Simulation summary

r2SCAN meta-GGA run on Si₃Ge:Al (P-4m2, [Al] = 7.5×10²⁰ cm⁻³, 2.08% of Si sites), ordered alloy, periodic array of neutral dopants, site beside 2 Si and 2 Ge, at the undoped r2SCAN lattice, site symmetry mm2 (remark: not checked against measurements; another form is close in energy, and other methods may prefer it) finished: (c − c₀)/c₀ expected on cell optimisation = 0.176 %, basal-plane strain upon cell relaxation = 0.098 %, linear lattice strain per unit dopant concentration = 1.64 Å3, theoretical E_g(strained) − E_g(unstrained) for the dopant-induced lattice strain alone = 0.004 eV
r2SCAN meta-GGA run on 4H polytype of SiC (P6₃mc) in which nitrogen occupies 0.781% of the carbon sites (3.8×10²⁰ dopants per cm³), periodic array of neutral dopants, site beside 4 Si (hexagonal), at the undoped r2SCAN lattice, site symmetry 3m (remark: not checked against measurements; another form is close in energy, and other methods may prefer it) finished: (c − c₀)/c₀ expected on cell optimisation = -0.030 %, basal-plane strain upon cell relaxation = -0.026 %, linear lattice strain per unit dopant concentration = -0.72 Å3, theoretical E_g(strained) − E_g(unstrained) for the dopant-induced lattice strain alone = 0.000 eV
r2SCAN meta-GGA run on Ga-substituted 4H-SiC (P63mc, 2.08% of Si atoms replaced, dopant density 1.0×10²¹ cm⁻³), periodic array of neutral dopants, site beside 4 C (hexagonal), at the undoped r2SCAN lattice, site symmetry 3m (remark: not checked against measurements; another form is close in energy, and other methods may prefer it) finished: (c − c₀)/c₀ expected on cell optimisation = 0.177 %, basal-plane strain upon cell relaxation = 0.127 %, linear lattice strain per unit dopant concentration = 1.42 Å3, theoretical E_g(strained) − E_g(unstrained) for the dopant-induced lattice strain alone = -0.002 eV
r2SCAN meta-GGA run on SnO₂:S (P42/mnm, 2.08% of the O sublattice, [S] = 1.1×10²¹ cm⁻³), periodic array of neutral dopants, at the undoped r2SCAN lattice, site symmetry m (remark: not checked against measurements; another form is close in energy, and other methods may prefer it) finished: (c − c₀)/c₀ expected on cell optimisation = 0.344 %, basal-plane strain upon cell relaxation = 0.571 %, linear lattice strain per unit dopant concentration = 4.31 Å3, theoretical E_g(strained) − E_g(unstrained) for the dopant-induced lattice strain alone = -0.166 eV
r2SCAN meta-GGA run on Ge-substituted 4H-SiC (P63mc, 2.08% of Si atoms replaced, dopant density 1.0×10²¹ cm⁻³), periodic array of neutral dopants, site beside 4 C (hexagonal), at the undoped r2SCAN lattice, site symmetry 3m (remark: not checked against measurements; another form is close in energy, and other methods may prefer it) finished: (c − c₀)/c₀ expected on cell optimisation = 0.102 %, basal-plane strain upon cell relaxation = 0.103 %, linear lattice strain per unit dopant concentration = 1.02 Å3, theoretical E_g(strained) − E_g(unstrained) for the dopant-induced lattice strain alone = 0.000 eV
r2SCAN meta-GGA run on As-substituted 4H-SiC (P63mc, 6.25% of Si atoms replaced, dopant density 3.0×10²¹ cm⁻³), periodic array of neutral dopants, site beside 4 C (quasi-cubic), at the undoped r2SCAN lattice, site symmetry 3m (remark: not checked against measurements; another form is close in energy, and other methods may prefer it) finished: (c − c₀)/c₀ expected on cell optimisation = 0.256 %, basal-plane strain upon cell relaxation = 0.356 %, linear lattice strain per unit dopant concentration = 1.07 Å3, theoretical E_g(strained) − E_g(unstrained) for the dopant-induced lattice strain alone = 0.006 eV
r2SCAN meta-GGA run on Sb-doped InGaZnO₄ (R3m, 25% of Zn sites substituted, 3.1×10²¹ cm⁻³), crystal with Ga and Zn in separate layers, periodic array of neutral dopants, at the undoped r2SCAN lattice, site symmetry m (remark: not checked against measurements) finished: (c − c₀)/c₀ expected on cell optimisation = 2.440 %, basal-plane strain upon cell relaxation = 0.866 %, linear lattice strain per unit dopant concentration = 4.54 Å3, theoretical E_g(strained) − E_g(unstrained) for the dopant-induced lattice strain alone = -0.188 eV
r2SCAN meta-GGA run on B-doped InGaZnO₄ (R3m, 25% of In sites substituted, 3.1×10²¹ cm⁻³), crystal with Ga and Zn in separate layers, periodic array of neutral dopants, at the undoped r2SCAN lattice, site symmetry m (remark: not checked against measurements; the host is distorted throughout the cell) finished: (c − c₀)/c₀ expected on cell optimisation = 0.491 %, basal-plane strain upon cell relaxation = -0.366 %, linear lattice strain per unit dopant concentration = -0.26 Å3, theoretical E_g(strained) − E_g(unstrained) for the dopant-induced lattice strain alone = -0.005 eV
r2SCAN meta-GGA run on 4H polytype of SiC (P6₃mc) in which phosphorus occupies 1.56% of the carbon sites (7.6×10²⁰ dopants per cm³), periodic array of neutral dopants, site beside 4 Si (hexagonal), at the undoped r2SCAN lattice, site symmetry 3m (remark: not checked against measurements; another form is close in energy, and other methods may prefer it) finished: (c − c₀)/c₀ expected on cell optimisation = 0.327 %, basal-plane strain upon cell relaxation = 0.306 %, linear lattice strain per unit dopant concentration = 4.14 Å3, theoretical E_g(strained) − E_g(unstrained) for the dopant-induced lattice strain alone = 0.000 eV
r2SCAN meta-GGA run on Si₃Ge:Al (P-4m2, [Al] = 3.8×10²⁰ cm⁻³, 1.04% of Si sites), ordered alloy, periodic array of neutral dopants, site beside 2 Si and 2 Ge, at the undoped r2SCAN lattice, site symmetry mm2 (remark: not checked against measurements; another form is close in energy, and other methods may prefer it) finished: (c − c₀)/c₀ expected on cell optimisation = 0.088 %, basal-plane strain upon cell relaxation = 0.051 %, linear lattice strain per unit dopant concentration = 1.68 Å3, theoretical E_g(strained) − E_g(unstrained) for the dopant-induced lattice strain alone = 0.002 eV
r2SCAN meta-GGA run on In-substituted 4H-SiC (P63mc, 6.25% of Si atoms replaced, dopant density 3.0×10²¹ cm⁻³), periodic array of neutral dopants, site beside 4 C (hexagonal), at the undoped r2SCAN lattice, site symmetry 3m (remark: not checked against measurements; another form is close in energy, and other methods may prefer it) finished: (c − c₀)/c₀ expected on cell optimisation = 1.452 %, basal-plane strain upon cell relaxation = 0.873 %, linear lattice strain per unit dopant concentration = 3.53 Å3, theoretical E_g(strained) − E_g(unstrained) for the dopant-induced lattice strain alone = -0.027 eV
r2SCAN meta-GGA run on 4H polytype of SiC (P6₃mc) in which arsenic occupies 1.56% of the silicon sites (7.6×10²⁰ dopants per cm³), periodic array of neutral dopants, site beside 4 C (quasi-cubic), at the undoped r2SCAN lattice, site symmetry 3m (remark: not checked against measurements; another form is close in energy, and other methods may prefer it) finished: (c − c₀)/c₀ expected on cell optimisation = 0.078 %, basal-plane strain upon cell relaxation = 0.070 %, linear lattice strain per unit dopant concentration = 0.96 Å3, theoretical E_g(strained) − E_g(unstrained) for the dopant-induced lattice strain alone = 0.000 eV